Computed values

Q: What does r2SCAN+D4 give for tetragonal ZnSbO$_{2}$Br (P4mm)?
A: The formation energy from the elements is -1.35 eV atom⁻¹.

Q: What does r2SCAN+rVV10 give for Nb3Rh2Bi2 (I4/mmm)?
A: The formation energy from the elements is -0.12 eV atom⁻¹.